DFT results

We ran r²SCAN+rVV10 with HSE06 band edges on monolayer PtTe2/TiN(100) (remark: this method failed a lab check: a barrier's change between two contacts, against spectra) and found that its n-type barrier height is 0.466 eV and its p-type barrier height is 0.185 eV.